Simulation summary

harmonic transition-state theory on optB88-vdW//rev-vdW-DF2 run on CH3CH2CH2CH3* → CH3CH2CH2CH2* + H* on Mo(110) (remark: the same calculation in rev-vdW-DF2 missed its lab check on barriers) finished: log10 of the forward rate constant in s⁻¹ (200 °C) = 4.8, log10 of the forward rate constant in s⁻¹ (300 °C) = 6.1, log10 of the forward rate constant in s⁻¹ (400 °C) = 7.0, log10 of the backward rate constant in s⁻¹ (300 °C, per site at unit coverages) = 1.2, log10 of the reaction probability per collision from the gas (300 °C) = -4.7
harmonic transition-state theory on rev-vdW-DF2 run on reaction Ni(CH2CHCH2)(Cp)* + H* → Ni(Cp)* + CH3CHCH2* on Ni(111) (remark: this method missed its lab check on barriers; the path may rise further; a much lower path may exist; only an estimate, as no saddle converged) finished: log10 of the forward rate constant in s⁻¹ (200 °C, per site at unit coverages) = -0.4, log10 of the forward rate constant in s⁻¹ (300 °C, per site at unit coverages) = 1.8, log10 of the forward rate constant in s⁻¹ (400 °C, per site at unit coverages) = 3.4, log10 of the backward rate constant in s⁻¹ (300 °C, per site at unit coverages) = -8.3
harmonic transition-state theory on RPBE//rev-vdW-DF2 run on the reaction Al(CH3)3F* → Al(CH3)2F* + CH3* on Al-terminated γ-TiAl(110) finished: log10 of the forward rate constant in s⁻¹ (200 °C) = 8.2, log10 of the forward rate constant in s⁻¹ (300 °C) = 8.8, log10 of the forward rate constant in s⁻¹ (400 °C) = 9.3, log10 of the backward rate constant in s⁻¹ (300 °C, per site at unit coverages) = 7.4
harmonic transition-state theory on RPBE//rev-vdW-DF2 run on surface decomposition of SiCl2* to SiCl* + Cl* on the Si termination of CoSi2(111) finished: log10 of the forward rate constant in s⁻¹ (200 °C) = 4.8, log10 of the forward rate constant in s⁻¹ (300 °C) = 6.2, log10 of the forward rate constant in s⁻¹ (400 °C) = 7.2, log10 of the backward rate constant in s⁻¹ (300 °C, per site at unit coverages) = 6.0, log10 of the reaction probability per collision from the gas (300 °C) = 0.0
harmonic transition-state theory on optB88-vdW//rev-vdW-DF2 run on the reaction CH3CH2CHC* → CH2CH2CHC* + H* on Ru(0001) (remark: the same calculation in rev-vdW-DF2 missed its lab check on barriers) finished: log10 of the forward rate constant in s⁻¹ (200 °C) = 5.6, log10 of the forward rate constant in s⁻¹ (300 °C) = 6.8, log10 of the forward rate constant in s⁻¹ (400 °C) = 7.6, log10 of the backward rate constant in s⁻¹ (300 °C, per site at unit coverages) = 6.8
harmonic transition-state theory on r²SCAN+rVV10//rev-vdW-DF2 run on splitting of adsorbed O2 into 2 adsorbed oxygen atoms on the rhodium (111) surface bearing 1.9 acetylacetonate groups per square nanometer, 1.57 nm² cell, acac: acetylacetonate (remark: the same calculation in rev-vdW-DF2 missed its lab check on clean surfaces' barriers; the slab's lower magnetic state isn't used) finished: log10 of the forward rate constant in s⁻¹ (200 °C) = 11.4, log10 of the forward rate constant in s⁻¹ (300 °C) = 11.7, log10 of the forward rate constant in s⁻¹ (400 °C) = 11.9, log10 of the backward rate constant in s⁻¹ (300 °C, per site at unit coverages) = -11.7
harmonic transition-state theory on optB88-vdW//rev-vdW-DF2 run on the reaction CH3C(O)CHC(O)CH2O* → CH3C(O)CHC(O)CHO* + H* on Cu(111) (remark: the same calculation in rev-vdW-DF2 missed its lab check on barriers) finished: log10 of the forward rate constant in s⁻¹ (200 °C) = 5.0, log10 of the forward rate constant in s⁻¹ (300 °C) = 6.5, log10 of the forward rate constant in s⁻¹ (400 °C) = 7.5, log10 of the backward rate constant in s⁻¹ (300 °C, per site at unit coverages) = 9.5
harmonic transition-state theory on r²SCAN+rVV10//rev-vdW-DF2 run on the reaction Al(C2H5)2* → Al(C2H5)* + C2H5* on Al-terminated Al3Ta(110) (remark: the same calculation in rev-vdW-DF2 missed its lab check on barriers; no saddle was found on the path) finished: log10 of the forward rate constant in s⁻¹ (200 °C) = 10.1, log10 of the forward rate constant in s⁻¹ (300 °C) = 10.7, log10 of the forward rate constant in s⁻¹ (400 °C) = 11.2, log10 of the backward rate constant in s⁻¹ (300 °C, per site at unit coverages) = 13.1
harmonic transition-state theory on optB88-vdW//rev-vdW-DF2 run on reaction NbCl5* + Si* → NbCl4* + SiCl* on Si-terminated NbSi2(10-12) (remark: the same calculation in rev-vdW-DF2 missed its lab check on barriers; the saddle has no imaginary mode on a rigid slab) finished: log10 of the forward rate constant in s⁻¹ (200 °C, per site at unit coverages) = 0.0, log10 of the forward rate constant in s⁻¹ (300 °C, per site at unit coverages) = 2.1, log10 of the forward rate constant in s⁻¹ (400 °C, per site at unit coverages) = 3.6, log10 of the backward rate constant in s⁻¹ (300 °C, per site at unit coverages) = -2.7
harmonic transition-state theory on optB88-vdW//rev-vdW-DF2 run on elementary step CH3CH2CH2CH* → CH3CH2CH2C* + H* on the Si-terminated (210) surface of TiSi (cell with b < c < a) (remark: the same calculation in rev-vdW-DF2 missed its lab check on barriers) finished: log10 of the forward rate constant in s⁻¹ (200 °C) = 4.3, log10 of the forward rate constant in s⁻¹ (300 °C) = 5.9, log10 of the forward rate constant in s⁻¹ (400 °C) = 7.0, log10 of the backward rate constant in s⁻¹ (300 °C, per site at unit coverages) = 8.5
harmonic transition-state theory on optB88-vdW//rev-vdW-DF2 run on dissociation step NH(a) → H(a) + N(a) on the C49-TiSi2(021) slab terminated by Si (bulk cell a < c < b) (remark: the same calculation in rev-vdW-DF2 missed its lab check on barriers) finished: log10 of the forward rate constant in s⁻¹ (200 °C) = 0.2, log10 of the forward rate constant in s⁻¹ (300 °C) = 2.5, log10 of the forward rate constant in s⁻¹ (400 °C) = 4.1, log10 of the backward rate constant in s⁻¹ (300 °C, per site at unit coverages) = 0.6
harmonic transition-state theory on RPBE//rev-vdW-DF2 run on surface decomposition of AlCl2* to AlCl* + Cl* on the Al termination of Al3Ti(110) finished: log10 of the forward rate constant in s⁻¹ (200 °C) = 9.1, log10 of the forward rate constant in s⁻¹ (300 °C) = 9.8, log10 of the forward rate constant in s⁻¹ (400 °C) = 10.2, log10 of the backward rate constant in s⁻¹ (300 °C, per site at unit coverages) = 11.8